At the r2SCAN+rVV10//rev-vdW-DF2 level, Al(Me-amd) adsorbed on Rh(111) (Me-amd: N,N'-dimethylacetamidinate) (remark: the same calculation in rev-vdW-DF2 missed its lab check; the slab's lower magnetic state isn't used) shows a formation energy ΔEf with respect to solid aluminum and gaseous CH4, NH3 and H2 of 1.75 eV.

According to DD-PBE0, the O-site N dopant in a-InGaZnO4 (270 K/ps quench) (O site, original bond lengths Ga–O 1.84 Å, Zn–O 1.98 and 2.15 Å, In–O 2.20 Å, EF at the CBM, referenced to ½N2 and ½O2) (remark: a learned potential made the glass; not checked against measurements, and a related check on crystals missed; one site in one model) has an E_f (q = +1) of 6.49 eV and an E_f (q = -1) of 3.30 eV.